formula; symmetry; system; theory; frequency of the lowest Γ-point optical mode (negative values denote imaginary frequencies) [cm⁻¹]
Sc2AlIn; Fm-3m; on the lattice of Sc2ZnIn; HISS; 179.5